Computed values

Formula & Case & Theory & Remark & Result \\
\hline
bilayer of GaSe-type Ga2SSe (S-Ga-Ga-Se from the bottom) on ZrS2 in AbC BaaB stacking & registry given bottom first, anions in caps, strained to a shared lattice constant a & HSE06-D3(BJ) on r2SCAN+rVV10 geometries & not checked against measurements; sensitive to the layer spacing, which this method didn't relax & energy relative to AbC AccA stacking 11.78 meV per unit cell \\
a bilayer of GaSe-type GaInS2 (S-In-Ga-S from the bottom) on ZrS2 with its upper layer shifted 5/6 of the cell's long diagonal from AbC CbbC stacking & sites lettered from the bottom, anions in capitals, strained to a common lattice, AbC AccA is at 1/3 & r2SCAN+rVV10 & not checked against measurements & energy relative to AbC AccA stacking 46.37 meV per unit cell; interlayer spacing d (between the facing atomic planes) 3.392 Å; potential step (top vacuum minus bottom vacuum) 467.6 mV \\
bilayer of GaSe-type Ga2SSe (Se-Ga-Ga-S from the bottom) on PtSe2 midway between AbC AccA and AbC BaaB stacking & registry given bottom first, anions in caps, strained to a shared lattice constant a & rev-vdW-DF2 & not checked against measurements; sensitive to the choice of valence shells & energy relative to AbC AccA stacking 16.09 meV per unit cell; interlayer spacing d (between the facing atomic planes) 3.213 Å \\
bilayer of GaSe-type GaInS2 (S-Ga-In-S from the bottom) on PtSe2 in AbC BaaB stacking & registry given bottom first, anions in caps, strained to a shared lattice constant a & rev-vdW-DF2 & not checked against measurements; sensitive to the choice of valence shells & energy relative to AbC AccA stacking -2.10 meV per unit cell; interlayer spacing d (between the facing atomic planes) 3.003 Å \\
an antiparallel bilayer of GaSe-type AlS on HfS2 in AbC BaaB stacking & sites lettered from the bottom, anions in capitals, strained to a common lattice & rev-vdW-DF2 & not checked against measurements & energy relative to AbC AccA stacking 12.43 meV per unit cell; interlayer spacing d (between the facing atomic planes) 3.122 Å; potential step (top vacuum minus bottom vacuum) 6.0 mV; wavenumber of the rigid-layer shear mode 14.8 cm^-1; interlayer breathing mode frequency in the rigid-layer approximation 36.4 cm^-1 \\